First-principles data

NiS (space group P-3m1, no. 164), neutral missing nickel atom (VNi), simulation box of 36 atoms; r2SCAN; density of states within about 0.4 eV of the Fermi level 0.713 states/eV per atom
In2Al4PAs5 (space group P3m1, no. 156), zinc at the aluminum position (ZnAl) (next to 2 Al, 3 As and 3 P), on 1 of 12 sublattice sites; PBEsol; density of states within about 0.4 eV of the Fermi level 0.350 states/eV per atom
Y2Sc2Si3 (space group P-6m2, no. 187); r²SCAN+SOC; density of states within about 0.4 eV of the Fermi level 0.454 states/eV per atom
NbW2MoSe8 (space group Pmm2, no. 25), sulfur at the selenium position (SSe) (site 1 of 4), on 1 of 16 sublattice sites; rev-vdW-DF2; density of states within about 0.4 eV of the Fermi level 0.273 states/eV per atom